DFT results

Q: What does r²SCAN-D4/SMD//B3LYP-D4 with 12 explicit outer waters give for [In(NH₃)₃(H₂O)₃]³⁺(aq) ⇌ [In(NH₃)₃(OH)(H₂O)₂]²⁺(aq) + H⁺(aq) (remark: the same calculation in ωB97M-V/SMD missed its lab check; the method's mean absolute error on like measurements is 2.6 log units)?
A: The pKa (25 °C) is 2.3.

Q: What does r²SCAN+rVV10//rev-vdW-DF2 give for Si₂H₆* dissociation to 2 SiH₃* on Mo(110) pre-covered with 10.7 O atoms/nm² (simulation cell of 1.12 nm² in the surface plane) (remark: the same calculation in rev-vdW-DF2 missed its lab check on clean surfaces' barriers; the layer rearranges into a higher form than its reference, and a lower one may exist; an adsorbate has partly split; an adsorbed state may be short-lived; it may split as it lands; the layer has a lower arrangement that the search missed)?
A: The Ea from the adsorbed reactant is 0.64 eV.

Task: estimate the DFT-PBEsol result for Ti₃Pd₅ (P4/mmm, tetragonal) (relaxed using the r2SCAN functional) (remark: the lattice has imaginary phonons at 295 K in one or more functionals).
Answer: G/A (ballistic) across (001) 0.330 ×10¹⁵ S/m², G/A (ballistic) across (100) 0.620 ×10¹⁵ S/m², G/A (ballistic) across (110) 0.622 ×10¹⁵ S/m², G/A (ballistic) across (101) 0.603 ×10¹⁵ S/m² and G/A (ballistic) across (111) 0.615 ×10¹⁵ S/m²

Task: estimate the HSE06 ΔSCF on r²SCAN geometries result for a defect pair of the Se vacancy and substitutional N on the Se site in 2H-tungsten(IV) selenide (P6₃/mmc, hexagonal) (2H polytype, at the measured lattice, charge +1, atom: W with 1 N at 1.95 Å and 4 Se at 2.50 to 2.51 Å, 1.9 Å from the defect) (remark: such values missed their lab check, which had only other elements).
Answer: EB(W 4f) − EB(W 4f, perfect crystal) 0.73 eV

Q: What does rev-vdW-DF2//r²SCAN+rVV10 give for the reaction HfBr2* + F* + HBr(g) → HfBr3* + HF(g) at a top Hf atom (originally bonded to 5 F and 1 O) on amorphous-phase HfO₂, θ(F) = 6.7 nm⁻² (lateral cell area of 1.19 nm²) (remark: not checked against measurements; a state may be metastable; one patch of a glass that a learned potential made; the surface is metastable, as it has a lower form)?
A: The reaction energy ΔE for taking up the ligand is 0.28 eV.

Q: What does RPBE + transition-state theory with r²SCAN vibrations give for the Cu adatom on Al-terminated C2/m CuAl(11-1) (top atoms shifted to the lowest form found in the cut's own cell, cell with β = 125°) (remark: the same calculation in r2SCAN missed its lab check on pure metals' adatoms; its lowest form is Cu on Al's site plus Al adatom; a lower form of the defect may exist; this form of the face wouldn't be stable in equilibrium; the path runs obliquely to this direction)?
A: The log10 of the defect diffusion coefficient in cm²/s at 300 °C perpendicular to [1-10] is -5.1, the log₁₀ δD (surface mass transport, cm³/s, 100 °C, across [1-10], stoichiometric) is -21.5, the log₁₀ δD (surface mass transport, cm³/s, 300 °C, across [1-10], stoichiometric) is -17.2 and the log₁₀ δD (surface mass transport, cm³/s, 400 °C, across [1-10], stoichiometric) is -16.0.

Q: What does TASK give for a Si dangling bond (backed by two Si and one O) with B in place of the Si near the interface of Al2O3 on Si(001) (depth 0.6 Å in the Si, lower (001) face against Al₂O₃, interface 2) (remark: one site in one model; shallow levels aren't counted)?
A: The thermodynamically stable charge state across the entire band gap of Si is 0.00 e.

Q: What does transition-state theory on ωB97M-V//r²SCAN+rVV10 give for the etch step (*Si)2(*SiH)Si(OH) + H2O(g) → (*Si)2Si(OH)2 + *SiH2 (H2O breaking the Si-Si dimer bond) on Si(100)-(2×1):H with one H on each dimer atom (lateral cell area of 1.18 nm²) (remark: r2SCAN+rVV10 missed its lab check on barriers)?
A: The log10 of the reaction rate per free site (s⁻¹) from the gas at 1 Torr and 25 °C is -13.8, the log10 of the reaction rate per free site (s⁻¹) from the gas at 1 Torr and 250 °C is -6.9, the log10 of the reaction rate per free site (s⁻¹) from the gas at 1 Torr and 600 °C is -3.1, the log10 k_ads→TS (s⁻¹) at 25 °C, adsorbed state as reactant is -10.0, the log10 k_ads→TS (s⁻¹) at 250 °C, adsorbed state as reactant is -0.6 and the log10 k_ads→TS (s⁻¹) at 600 °C, adsorbed state as reactant is 4.4.